First-principles data

Task: estimate the PBEsol result for Fe<sub>2</sub>CoPd (space group P4/mmm, No. 123) (remark: without LO-TO splitting).
Answer: highest optical phonon frequency at Γ 264 cm^-1

Task: estimate the PBE result for hexagonal-diamond germanium (0001) (space group P6<sub>3</sub>/mmc, No. 194) (13.4-Å-thick slab passivated with hydrogen).
Answer: γ (relative to bulk and molecular H<sub>2</sub>) 0.294 J m⁻²

Task: estimate the PBE+D3(BJ) result for ordered AlP<sub>0.5</sub>As<sub>0.5</sub> (11-20) (space group R3m, No. 160) (7.9 Å thin film).
Answer: E<sub>vac</sub> − E<sub>VBM</sub> 5.5 eV

Q: What does PET-MAD-S 1.6 (machine-learned potential) give for zinc-blende aluminium phosphide (110) (space group F-43m, No. 216) (5.8 Å thin film)?
A: The surface energy is 1.1 J m⁻².

Q: What does optB88-vdW give for CdI2-type hafnium disulphide?
A: The volume is 22 Å³ per atom.

Q: What does r2SCAN give for N substituting for O in MgMn2O4 (space group I41/a) (12.5% N) (remark: not the ground state)?
A: The net spin magnetic moment per cell is 15 μ_B.

Task: estimate the PBEsol result for Ti<sub>4</sub>W<sub>2</sub>NbMoSi<sub>8</sub> (space group Amm2, No. 38).
Answer: average DOS within approximately ±0.4 eV of the Fermi level 0.473 states/eV per atom

Q: What does GLLB-SC give for WSTe (space group P6<sub>3</sub>mc, No. 186)?
A: The calculated min. direct gap is 1.760 eV.